crystal & case & functional & remark & initial-state contribution to the In 1s binding energy shift from the average over In atoms in the defect-free film [eV] & ΔE_B(In 1s, initial state) with respect to the same site in the defect-free cell [eV] \\
\hline
amorphous 5:1:3 indium-gallium-zinc oxide & In atom (neighbours O at 2.12, 2.18, 2.21, 2.25 and 2.26 Å; H at 1.95 Å; nearest metal In at 3.10 Å; 1.95 Å from the defect) at an O vacancy holding one H (charge +1; as H on metal; the missing O was bonded to 4 In; nearest metals In at 2.0 Å, In at 2.0 Å, In at 2.3 Å, In at 3.6 Å and In at 3.6 Å) & r²SCAN & not checked against measurements; a learned potential made the glass; without the cell's charged background, about 0.2 eV higher per unit of positive charge; with the core hole its sign may differ & 0.39 & 0.47 \\
amorphous 3:1:2 indium-gallium-zinc oxide & In atom (bonded to 6 O; 3.20 Å from the defect) at interstitial H (charge +1; as a hydroxyl; nearest metals Zn at 2.4 Å, Zn at 2.5 Å, Zn at 2.7 Å, Zn at 2.8 Å and Ga at 3.1 Å) & r²SCAN & not checked against measurements; a learned potential made the glass; without the cell's charged background, about 0.2 eV higher per unit of positive charge; with the core hole its sign may differ & -0.44 & 0.04 \\
amorphous In2O3 & In atom (bonded to 6 O; 2.61 Å from the defect) at interstitial H (charge -1; as a hydroxyl; nearest metals In at 2.5 Å, In at 2.6 Å, In at 2.7 Å, In at 2.9 Å and In at 3.0 Å) & r²SCAN & not checked against measurements; a learned potential made the glass; it may ionize in a larger cell; metals trap two of the electrons, and in HSE06 such forms are almost never as stable as charge +1; without the cell's charged background, about 0.2 eV higher per unit of positive charge; with the core hole its sign may differ & 0.02 & 0.15 \\
amorphous 2:1:3 indium-gallium-zinc oxide & In atom (bonded to 5 O; 3.20 Å from the defect) at interstitial H (charge +1; as a hydroxyl; nearest metals In at 2.6 Å, Ga at 2.6 Å, In at 2.7 Å, In at 3.1 Å and In at 3.2 Å) & r²SCAN & not checked against measurements; a learned potential made the glass; includes a lasting rearrangement of the glass; without the cell's charged background, about 0.2 eV higher per unit of positive charge; with the core hole its sign may differ & 0.14 & 0.03 \\
amorphous 2:3:1 indium-gallium-zinc oxide & In atom (bonded to 6 O; 3.24 Å from the defect) at interstitial H (charge -1; as H on metal; nearest metals Ga at 1.5 Å, Ga at 2.5 Å, Ga at 2.7 Å, In at 2.9 Å and In at 3.2 Å) & r²SCAN & not checked against measurements; a learned potential made the glass; usually not the lowest form at this charge; without the cell's charged background, about 0.2 eV higher per unit of positive charge; with the core hole its sign may differ & -0.09 & 0.06 \\
amorphous In-Zn oxide (In:Zn = 5:1) & In atom (bonded to 5 O; to 6 O without the defect; 2.41 Å from the defect) at an O vacancy (charge +2; the missing O was bonded to 4 In; nearest metals In at 2.2 Å, In at 2.2 Å, In at 2.4 Å, In at 2.4 Å and In at 3.0 Å) & r²SCAN & not checked against measurements; a learned potential made the glass; without the cell's charged background, about 0.2 eV higher per unit of positive charge; with the core hole its sign may differ & -0.14 & -0.26 \\
a-InGaZnO₄ model prepared by cooling at 3 K/ps & In atom (bonded to 6 O; 3.51 Å from the defect) at an O vacancy with one H 3.4 Å away (charge -1; as H on metal; the missing O was bonded to 2 Ga and 2 Zn; the metals nearest to the vacant site are Zn at 1.3 Å, Zn at 1.6 Å, Ga at 2.3 Å, In at 2.8 Å and Ga at 3.2 Å) & r²SCAN & not checked against measurements; a learned potential made the glass; it may ionize in a larger cell; metals trap two of the electrons, and in HSE06 such forms are almost never as stable as charge +1; without the cell's charged background, about 0.2 eV higher per unit of positive charge; with the core hole its sign may differ & -0.72 & -0.33 \\
amorphous In-Ga-Zn oxide (In:Ga:Zn = 3:2:1) & In atom (bonded to 5 O; 3.03 Å from the defect) at interstitial H (charge -1; as a hydroxyl; nearest metals In at 2.5 Å, In at 2.6 Å, Ga at 2.6 Å, In at 2.6 Å and In at 2.8 Å) & r²SCAN & not checked against measurements; a learned potential made the glass; it may ionize in a larger cell; metals trap two of the electrons, and in HSE06 such forms are almost never as stable as charge +1; without the cell's charged background, about 0.2 eV higher per unit of positive charge; with the core hole its sign may differ & 0.01 & 0.06 \\